First-principles data

[r²SCAN] Al1 Ca4 O8 Ta1 (space group P21/c, #14): density = 4.78 g/cm³, energy above competing phases = 36 meV/atom, cohesive energy = 6.33 eV/atom
[r²SCAN+U] O3 Si1 V1 (space group R-3, #148): density = 4.61 g/cm³, energy above competing phases = 110 meV/atom
[r²SCAN+rVV10] Ba2 Ca1 Mo1 O6 (space group I4/m, #87): density = 5.76 g/cm³, energy above competing phases = -52 meV/atom, cohesive energy = 5.98 eV/atom
[GGA-PBEsol] Au1 Hf1 In1 (space group F-43m, #216): density = 12.48 g/cm³, energy above competing phases = -7 meV/atom
[r²SCAN+rVV10] SrPbTe2 (space group P-3m1): density = 6.40 g/cm³, energy above competing phases = 12 meV/atom, cohesive energy = 3.77 eV/atom
[B3LYP] C27 Ca26 Se9 Th1 (space group P3m1, #156): density = 3.12 g/cm³, energy above competing phases = 105 meV/atom
[r²SCAN] Mg2OSe (space group Pmmn): density = 3.95 g/cm³, energy above competing phases = 71 meV/atom, cohesive energy = 4.35 eV/atom
[r²SCAN] Ag3 As1 Se4 (space group I-42m, #121): density = 5.67 g/cm³, energy above competing phases = 35 meV/atom, cohesive energy = 2.80 eV/atom
[r²SCAN] CaSiN2 (space group I-42d): density = 3.33 g/cm³, energy above competing phases = 17 meV/atom, cohesive energy = 5.51 eV/atom
[r²SCAN+rVV10] rock salt PbSe (space group Fm-3m, #225): density = 8.22 g/cm³, cohesive energy = 3.57 eV/atom; vs expt.: density 8.08 g/cm³ (clausthalite, given as specific gravity, natural mineral), cohesive energy 523 kJ/mol, or 2.71 eV per atom (heats of formation)
[r²SCAN+U+rVV10] Ca2 Ni3 O8 (space group C2/m, #12): density = 4.49 g/cm³
[r²SCAN+rVV10] Ag1 Ba1 La1 Te3 (space group Cmcm, #63): density = 6.22 g/cm³, energy above competing phases = -35 meV/atom, cohesive energy = 4.42 eV/atom